Calculated properties

1. H_i defect in amorphous In-Ge oxide, cation ratio In:Ge = 5:1, 155-atom supercell, sample 4, E$_F$ at the CBM, referenced to ½H$_2$: HISS (remark: a learned potential made the glass; not checked against measurements) formation energy of the energetically most favourable site, charge +1 -1.04 eV, lowest formation energy over sites at charge -1, considering only hydride configurations at -1 0.41 eV
2. interstitial H in amorphous In-Ga-Mg-O with an In:Ga:Mg atomic ratio of 1:1:1, 154-atom supercell, sample 4, E$_F$ at the CBM, referenced to ½H$_2$: HISS (remark: a learned potential made the glass; not checked against measurements) formation energy of the energetically most favourable site, charge +1 -0.50 eV, lowest formation energy over sites at charge -1, considering only hydride configurations at -1 -0.03 eV, E$_{form}$ at the most stable site (OH beside 2 trapped e⁻, q = -1) -0.49 eV
3. H_i defect in amorphous In-Si oxide, cation ratio In:Si = 14:1, 152-atom supercell, sample 6, E$_F$ at the CBM, referenced to ½H$_2$: HISS (remark: a learned potential made the glass; not checked against measurements) formation energy of the energetically most favourable site, charge +1 -1.50 eV, lowest formation energy over sites at charge -1, considering only hydride configurations at -1 0.90 eV